Computed values

r²SCAN run on (11-23) MgInGaO4 surface (R3m) finished: surface energy = 1.58 J/m2
r²SCAN run on SrAg6Si2 (P4/mmm) finished: resistivity at 300 K of a square wire 8 nm wide in r2SCAN, with any correction for spin-orbit coupling = 22.5 μΩ cm, Drude lifetime of the electrons at 300 K in r2SCAN, with any correction for spin-orbit coupling = 15.3 fs, phonon-limited resistivity at 77 K by Ziman's formula in r2SCAN, with any correction for spin-orbit coupling = 1.95 μΩ cm, plasma energy in r2SCAN = 5.35 eV, rise of the phonon-limited resistivity with temperature at 300 K in r2SCAN, with any correction for spin-orbit coupling = 0.362 % per K, ratio of the highest to the lowest resistivity by direction in r2SCAN, with any correction for spin-orbit coupling = 1.15
r2SCAN+rVV10 run on SbSe2 (Cmc2_1) finished: magnetic moment = 0.00 μB/atom
r²SCAN run on Fe2AsP (Pmc21) finished: magnetic moment = 0.00 μB/atom
r²SCAN run on V6CrGe (Pm-3) finished: magnetic moment = 0.01 μB/atom
r2SCAN+rVV10, an upper bound run on stannite Cu2ZnSiTe4 (I-42m) finished: depth of the polar well = 0.0 meV per atom, barrier to reversing the polarisation = 0.0 meV per atom
r²SCAN run on CaO3 (Aea2) finished: volume = 12.1 Å³/atom
r2SCAN+U run on CaAgVO4 (Pnma) finished: electronic permittivity = 4.08, lowest optical vibration = 24 cm⁻¹, highest vibration at Γ, with the longitudinal shift = 914 cm⁻¹, largest principal refractive index = 2.12, largest principal Born charge of V = 4.04 e